Computed values

ReMoS4 (No. 187) by LAK → calculated Eg 0.00 eV